| Crystal | Space group | Case | Functional | Remark | Result |
|---|---|---|---|---|---|
| NdRbO₂ | R3̄m, rhombohedral | for T = 600 K | DFT (r2SCAN) | - | 100 × F_cubic/F_harmonic at classical thermal displacements 28; percent of heat-carrying phonon scattering due to four-phonon processes 22; off-diagonal contribution to lattice thermal conductivity in percent 10 |
| double perovskite MoLa₂LiO₆ | - | - | r²SCAN+U | - | square root of the per-axis mean-square displacement (MSD) of Li at 298 K 0.127 Å; square root of the per-axis mean-square displacement (MSD) of La at 298 K 0.083 Å; square root of the per-axis mean-square displacement (MSD) of Mo at 298 K 0.068 Å; square root of the per-axis mean-square displacement (MSD) of O at 298 K 0.092 Å |
| Ba3IrO6 | P4/mnc | - | DFT (r2SCAN) | - | formation enthalpy -2.2 eV/atom |
| WCaBa₂N₄ | Fddd, orthorhombic | - | DFT (r2SCAN) | - | highest longitudinal-optic (LO) polar mode frequency 906 cm^-1 |
| SnMnF₆ | Fm3̄m, cubic | - | r²SCAN+U | has imaginary modes | lowest phonon frequency ω_min (imaginary shown as negative) -44 cm^-1; phonon cutoff frequency 643 cm^-1; highest long-wavelength LO phonon frequency ωLO 639 cm^-1 |
| TaSrF₇ | P2₁/m, monoclinic | - | DFT (r2SCAN) | - | square root of the per-axis mean-square displacement (MSD) of Sr at 298 K 0.094 Å; square root of the per-axis mean-square displacement (MSD) of Ta at 298 K 0.080 Å; square root of the per-axis mean-square displacement (MSD) of F at 298 K 0.128 Å |
| Zn₂NiBa | Cmcm, orthorhombic | - | DFT (r2SCAN) | - | resistivity temperature coefficient α at room temperature 0.35 % per K; 77 K resistivity 5.9 μΩ cm; 8 nm wire resistivity at room temperature along the best of three axes 30 μΩ cm; current-weighted MFP at room temperature 5.7 nm; Drude scattering time τ at room temperature 9.6 fs; electronic thermal conductivity from the Wiedemann–Franz law at room temperature 25 W m⁻¹ K⁻¹ |
| InCr5Se8 | Cm | - | DFT (r2SCAN) | - | shortest Cr–Se distance 2.48 Å; shortest In–Se distance 3.26 Å |
| epsilon-Al₈Fe₅ | - | for T = 300 K | DFT (r2SCAN) | - | frequency below which phonons contribute 50% of κL 73 cm^-1; frequency below which phonons contribute 90% of κL 313 cm^-1 |
| WZ gallium arsenide | - | - | DFT (r2SCAN) | - | mean Ga on-site force constant 151 N/m; mean As on-site force constant 180 N/m |
| aluminum thiophosphate | I222, orthorhombic | - | DFT (r2SCAN) | - | NLO coefficient d_powder 3.96 pm/V; largest nonlinear optical coefficient d with fundamental and second harmonic polarised in the same direction 5.41 pm/V; Miller's delta 0.147 pm/V |
| Pt₃Te₂ | R32, rhombohedral | - | PBEsol + spin-orbit coupling | - | resistivity temperature coefficient α at room temperature 0.35 % per K; 77 K resistivity 4.5 μΩ cm; 8 nm wire resistivity at room temperature along the best of three axes 51 μΩ cm; current-weighted MFP at room temperature 11 nm; Drude scattering time τ at room temperature 18 fs; electronic thermal conductivity from the Wiedemann–Franz law at room temperature 32 W m⁻¹ K⁻¹ |